single interstitial Ir atom in a-Zr<sub>2</sub>Al<sub>2</sub>O<sub>7</sub>, charge state +1, ground-state site in each structural model, averaged over models; DFT-r2SCAN (remark: this method missed its lab check; a learned potential made the glass); nearest-neighbor distance of Ir: 2.04 Å
single interstitial Ir atom in a-ZrSiO<sub>4</sub>, charge state 0, ground-state site in each structural model, averaged over models; DFT-r2SCAN (remark: this method missed its lab check; a learned potential made the glass); nearest-neighbor distance of Ir: 1.99 Å
surplus Ir atom in BPSG with three B and two P atoms per 14 Si atoms, charge state -1, ground-state site in each structural model, averaged over models; DFT-r2SCAN (remark: this method missed its lab check; the glass is a bond-switching model); nearest-neighbor distance of Ir: 2.00 Å